Crystal	Symmetry	System	Theory	Remark	Result
the aqueous cleavage of the Ge-H bond of Ge(SiH3)F2-H (a cluster model of SiGe) by HF2⁻	-	3 further explicit waters, etchant at 1 mol/L, associative path	ωB97M-V/SMD//B3LYP-D4	this method missed its lab check; ωB97M-V's barriers for Ge and SiGe are far above those from measured etch rates	Gibbs free energy barrier at 25 °C (largest rise from the reactants or any preceding minimum) 103.8 kJ mol⁻¹; log10 of the Eyring rate constant per bond (s⁻¹) at 25 °C and 1 M etchant -5.4; per-bond log_10(k_TST/L mol⁻¹ s⁻¹) at 25 °C in the dilute limit -5.4
rutile-phase TiO₂	-	(101) film at +3% biaxial strain, space group P1, the ideal rutile cell's axes, single domain at 0 K and fixed strain	r²SCAN+rVV10 with PBEsol's Born charges and ε∞	this method missed its lab check; undoped rutile TiO2 comes out much too soft	mean static relative permittivity 195; static out-of-plane permittivity 178; static relative permittivity along the a axis 144; static κ along the b axis 141; static dielectric tensor component ε_cc 299
single gas-phase pair of neutral Kr and Pd atoms	-	lowest electronic state found, relative to the separated-atom limit	scalar-relativistic Hartree-Fock	not checked against measurements	V(r = 0.3 Å) 10044.0 eV; V(r = 0.35 Å) 6778.0 eV; V(r = 0.4 Å) 4815.9 eV; V(r = 0.45 Å) 3401.6 eV; V(r = 0.5 Å) 2433.1 eV; V(r = 0.6 Å) 1354.5 eV
gaseous Co(OH)	-	name: hydroxocobalt	binary-encounter-Bethe (BEB) theory on Hartree-Fock orbitals with an ωB97M-V threshold	not checked against measurements; its ionization threshold is unsure; Hartree-Fock's electronic state may differ from DFT's; spin-contaminated	70 eV total electron ionisation (EI) cross-section 5.10 Å²; 100 eV total electron ionisation (EI) cross-section 5.12 Å²; 200 eV total electron ionisation (EI) cross-section 4.45 Å²; 500 eV total electron ionisation (EI) cross-section 2.92 Å²; 1000 eV total electron ionisation (EI) cross-section 1.88 Å²
monoclinic ZrO2	P21/c	C on O's site next to a vacancy of O, charge -1, spin 1/2, on the O site with 4 Zr at a mean 2.21 Å and the O site with 3 Zr at a mean 2.09 Å, about C1 symmetry, nucleus: Zr with 5 O at 2.11 to 2.20 Å and 1 C at 2.12 Å, 4.15 Å from the atom with the most spin	PBEsol on HSE06 geometries	hardly checked against measurements for such a metal; much of the isotropic part may be the PAW potential's error; the isotropic part is numerically unsure by about 3 MHz; the orbital term is left out, and may be large; the isotropic part lacks core polarization	isotropic hyperfine parameter a for zirconium-91 -18.5 MHz
interstitial N atom beneath the Ru(101̄0) surface	-	N: 1.4 at./nm², strongest-binding site ≤ 2.15 Å deep	rev-vdW-DF2	this method missed its lab check on pure metals	E_abs(N) vs. NH₃(g) − 3/2 H₂(g) (exothermic if < 0) 1.67 eV; energy relative to the adsorbed state N* 1.58 eV
am-InGaZnO₄	-	O atom (bonded to 1 In, 1 Ga and 1 Zn; 2.20 Å from the defect) at interstitial H (charge -1; as a hydroxyl; nearest metals Ga at 2.5 Å, Ga at 2.5 Å, Ga at 2.8 Å, Ga at 2.9 Å and In at 3.0 Å)	DFT-r2SCAN	such values missed their lab check; a learned potential made the glass; metals trap two of the electrons, and in HSE06 such forms are almost never as stable as charge +1; includes a lasting rearrangement of the glass	C_Q (e²qQ/h) of ¹⁷O 3.02 MHz; asymmetry η_Q of the quadrupole coupling tensor 0.84
SiOCH, modeled as methylated amorphous SiO₂ with 2.8 Si-CH₃ and 1.4 OH per nm²	-	reaction OH* + benzotriazole → C6H4N3* + H2O, slab cell with a surface area of 1.45 nm²	rev-vdW-DF2//r²SCAN+rVV10	not checked against measurements; one patch of a glass that a learned potential made; the slab may have a lower form	energy of the adsorbed products relative to the separated reactants 0.06 eV; reaction energy from the separated reactants to the separated products 0.31 eV; desorption energy E_des of the gas-phase product 0.25 eV
H_i defect in amorphous In-Ga-Zn oxide, cation ratio In:Ga:Zn = 2:1:1	-	charge +1, H bonded to an O whose In neighbours lie at 2.10, 2.17, 2.48 Å, next O at 1.65 Å from the H	DFT-r2SCAN	a learned potential made the glass; this method's wavenumbers just missed their lab check	harmonic O–H bond-stretching wavenumber 2989 cm⁻¹; oxygen–hydrogen bond length 1.001 Å; Q_B(H) 0.63 e
amorphous HfO₂ surface bearing 6.7 OH groups per nm²	-	ZrCl4 adsorbed, slab cell with a surface area of 1.19 nm²	transition-state theory on ωB97M-V//r²SCAN+rVV10	not checked against measurements; includes a surface proton's move; one patch of a glass that a learned potential made	Arrhenius activation energy for molecular desorption (250 °C) 2.73 eV; common logarithm of k_des in s⁻¹ for the molecularly adsorbed species leaving intact at 150 °C -13.6; common logarithm of k_des in s⁻¹ for the molecularly adsorbed species leaving intact at 250 °C -7.4; common logarithm of k_des in s⁻¹ for the molecularly adsorbed species leaving intact at 350 °C -3.2; common logarithm of k_des in s⁻¹ for the molecularly adsorbed species leaving intact at 450 °C -0.2
single gas-phase pair of neutral He and Na atoms	-	classical trajectories on the repulsive branch of the lowest potential curve found, at the stated c.m. energy	scalar-relativistic LDA	not checked against measurements	diffusion cross section at 100 eV 0.953 Å²; diffusion cross section at 300 eV 0.353 Å²; diffusion cross section at 1000 eV 0.111 Å²; diffusion cross section at 3000 eV 0.0312 Å²
heavily C-doped Si₃Ge (P-4m2) with 0.694% substitution on the Si sublattice (2.5×10²⁰ cm⁻³)	-	ordered alloy, periodic array of neutral dopants, site beside 4 Si, at the undoped r2SCAN lattice, a competing form, moved to the site beside 2 Si and 2 Ge, site symmetry mm2	DFT-r2SCAN	not checked against measurements	energy above the most stable configuration (-42m site symmetry) 0.270 eV; avg. NN bond length at the C atom 2.062 Å; shortest nearest-neighbour bond length at the carbon atom 2.000 Å; d_max(C–NN) 2.124 Å; C displacement from the substitutional site 0.04 Å